DFT-HSE06 predicts that Li on Zn's site next to a vacancy of O in InGaZnO4 (space group P2/m) (with its cations ordered, on the O site with 3 In + 1 Zn neighbours at a mean 2.12 Å, net spin 0 μB at charge +1 and 1 μB at charge 0, in a metastable form at charge +1) (remark: one charge is never the lowest (negative U); such energies were too low in their lab check) has a vertical photoionisation energy for electron release from charge state 0 of 1.15 eV and a vertical emission energy for recombination of a valence band hole with the defect in charge state 0 of 1.87 eV.
DFT-HSE06 predicts that silicon-site sulfur in 4H-SiC (on the quasi-cubic site of Si, net spin 0 μB at charge 0 and 1 μB at charge -1, in a metastable form at charge 0) (remark: such energies were too low in their lab check) has a vertical photoionisation energy for electron release from charge state -1 of 0.78 eV and a vertical emission energy for recombination of a valence band hole with the defect in charge state -1 of 2.36 eV.
DFT-r2SCAN predicts that silicon-site yttrium in β-Si3N4 (space group P63/m) (net spin 1 μB at charge -2 and 0 μB at charge -3, in a metastable form at charge -2) (remark: one charge is never the lowest (negative U); such energies were too low in their lab check) has a vertical photoionisation energy for electron release from charge state -3 of 2.49 eV and a vertical emission energy for recombination of a valence band hole with the defect in charge state -3 of 2.49 eV.
DFT-HSE06 gives hafnium-site strontium in monoclinic HfO2 (space group P21/c) (net spin 0 μB at charge 0 and 1 μB at charge -1, in a metastable form at charge 0) (remark: one charge is never the lowest (negative U); the host also self-traps holes; such energies were too low in their lab check) a vertical photoionization energy for hole emission from charge state 0 of 5.46 eV.
DFT-r2SCAN predicts that aluminum-site ruthenium in sapphire (Al2O3) (net spin 1 μB at charge -4 and 0 μB at charge -5) (remark: one charge is never the lowest (negative U); an unsure charge correction; such energies were too low in their lab check) has a vertical photoionisation energy for electron release from charge state -5 of 1.68 eV and a vertical emission energy for recombination of a valence band hole with the defect in charge state -5 of 5.47 eV.
DD-r2SCAN predicts that indium-site aluminum in bixbyite In2O3 (space group Ia-3) (on the In site with 6 O neighbours at a mean 2.19 Å, net spin 1 μB at charge +1 and 0 μB at charge 0, in a metastable form at charge 0) (remark: the host also self-traps holes; such values missed their lab check) has a vertical photoionization energy for hole emission from charge state +1 of 2.60 eV.
HISS gives Sb on Ga's site in wurtzite GaN (space group P63mc) (net spin 1 μB at charge +1 and 0 μB at charge 0) (remark: such values missed their lab check) a vertical photoionisation energy for electron release from charge state 0 of 2.46 eV and a vertical emission energy for recombination of a valence band hole with the defect in charge state 0 of 1.60 eV.
DFT-HSE06 predicts that the oxygen self-interstitial in alpha-quartz SiO2 (space group P3221) (net spin 0 μB at charge 0 and 1 μB at charge -1) (remark: a lower electronic state was found; such energies were too low in their lab check) has a vertical photoionisation energy for electron release from charge state -1 of 7.24 eV and a vertical emission energy for recombination of a valence band hole with the defect in charge state -1 of 0.59 eV.
DD-r2SCAN gives lanthanum-site zinc in A-La2O3 (net spin 2 μB at charge +1 and 1 μB at charge 0) (remark: the same atoms are lower as another defect; the host also self-traps holes; such values missed their lab check) a vertical photoionization energy for hole emission from charge state +1 of 2.37 eV.
DFT-HSE06 gives zirconium-site rhodium in monoclinic ZrO2 (net spin 1 μB at charge -4 and 0 μB at charge -5, in a metastable form at charge -4) (remark: one charge is never the lowest (negative U); it has rearranged away from the named sites; such energies were too low in their lab check) a vertical photoionisation energy for electron release from charge state -5 of 1.86 eV.
DFT-r2SCAN gives hafnium-site gallium in ordered Hf0.5Zr0.5O2 (space group Pc) (net spin 0 μB at charge -1 and 1 μB at charge -2) (remark: one charge is never the lowest (negative U); one charge would lose its carrier to a band; such energies were too low in their lab check) a vertical photoionisation energy for electron release from charge state -2 of 1.00 eV.
DFT-r2SCAN gives fluorine at an interstitial site next to a vacancy in Si (net spin 1 μB at charge 0 and 2 μB at charge -1) (remark: the spin is unsure; such energies were too low in their lab check) a vertical photoionisation energy for electron release from charge state -1 of 0.20 eV and a vertical emission energy for recombination of a valence band hole with the defect in charge state -1 of 0.58 eV.
HISS gives nitrogen-site oxygen in BN (space group F-43m) (net spin 1 μB at charge 0 and 0 μB at charge -1) (remark: one charge is never the lowest (negative U); such values missed their lab check) a vertical photoionisation energy for electron release from charge state -1 of 2.95 eV and a vertical emission energy for recombination of a valence band hole with the defect in charge state -1 of 3.70 eV.
DD-r2SCAN gives gallium-site tungsten in β-Ga2O3 (on the Ga site with 6 O neighbours at a mean 2.00 Å, net spin 2 μB at charge +1 and 3 μB at charge 0) (remark: such values missed their lab check) a vertical photoionisation energy for electron release from charge state 0 of 1.99 eV.
DD-r2SCAN predicts that Os on Ge's site in diamond-cubic Ge (space group Fd-3m) (net spin 0 μB at charge 0 and 1 μB at charge -1) (remark: one charge would lose its carrier to a band; such values missed their lab check) has a vertical photoionisation energy for electron release from charge state -1 of 0.05 eV and a vertical emission energy for recombination of a valence band hole with the defect in charge state -1 of 0.65 eV.